First-principles data

Ga migration by the interstitial mechanism in WSi2 (space group I4/mmm) was studied in r²SCAN (remark: not checked against measurements; may not be converged with the cell's size; a lower, disordered structure isn't counted), where its solution energy at the highest saddle point, relative to bulk Ga equals 6.85 eV.
Diffusion of interstitial Be in TaN (space group P-62m) was studied in optB86b-vdW on r2SCAN geometries (remark: not checked against measurements; may not be converged with the cell's size), where its solution energy at the highest saddle point, relative to bulk Be equals 5.59 eV.
In migration by the interstitial mechanism in IrO2 (space group P42/mnm) was studied in r²SCAN (remark: not checked against measurements; a structure wasn't relaxed in its final electronic state), where its solution energy at the highest saddle point, relative to bulk In equals 4.14 eV.
Diffusion of interstitial Fe in Ti (space group P6₃/mmc) was studied in r²SCAN (remark: not checked against measurements), where its solution energy at the highest saddle point, relative to bulk Fe equals 1.79 eV.